Calculated properties

Q: What does TASK give for rhombohedral DyAlO3 [R-3c]?
A: The net spin moment is 1.0 μB/atom.

Q: What does r2SCAN give for monoclinic KNaNb2O6 [Pm] (under biaxial strain of -1.5% in the (001) plane)?
A: The a-axis lattice constant is 3.990 angstrom, the unit-cell edge length b is 3.881 angstrom, the unit-cell parameter c is 8.153 angstrom, the ρ_calc is 4.523 g/cm³, the average nearest-neighbor distance is 2.027 angstrom and the min. Na–1NN distance is 2.482 angstrom.
Experiment gives unstrained K0.5Na0.5NbO3 (alloy, Amm2) a density of 4.46 g/cm³ (hot-pressed, dense ceramic).